Calculated properties

unsupported (101) nanosheet comprising 6 cationic layers of t-Hf₀.₅Zr₀.₅O₂ (P42/nmc), indexing cell 3.6 × 3.6 × 5.2 Å, Hf–Zr alternating-plane order, bare faces, 2 Nd-for-Hf and 1 O vacancy per 45 Å² cell, dopants in the second cation layer from the surface by LDA on r2SCAN+rVV10 geometries (remark: the same calculation in r2SCAN+rVV10 missed its lab check; the doped film is only metastable; includes the doped film's leaving its phase with the dopants in the middle) → Nd segregation energy relative to the central layer of the film, negative for favorable segregation -0.229 eV per Nd